rev-vdW-DF2 on r2SCAN+rVV10 geometries predicts that one Ne atom in non-crystalline SiO2 (at one cell's bottleneck, in a ring of 6 Si and 6 O atoms, centred 2.3 Å from the nearest atom of the undisturbed glass, closest contact Ne to O 2.51 Å) (remark: not checked against measurements; a learned potential made the glass) has a permeation barrier (highest point on the lowest-barrier path through the glass, relative to the free gas) of 0.42 eV and an Ea for diffusion (highest transition state on the easiest route through the glass vs. the most stable site) of 0.53 eV. r2SCAN on r2SCAN+rVV10 geometries gives one NH3 molecule in porous organosilica glass (SiCOH) with Me/Si = 2/3 (simulation cell: Si27C18O45H54) (at one cell's bottleneck, centred 2.69 Å from the nearest atom of the undisturbed glass, closest contact H to O 2.36 Å) (remark: not checked against measurements; the glass is a bond-switching model; the top is approximate, as no saddle converged) a permeation barrier (highest point on the lowest-barrier path through the glass, relative to the free gas) of -0.14 eV and an Ea for diffusion (highest transition state on the easiest route through the glass vs. the most stable site) of 0.11 eV.